- rhombohedral Hg1 S1 Se1 Zn1 (R3m), biaxially strained by +3% in the (0001) plane: GGA-PBE V/N 26.1 Å³/atom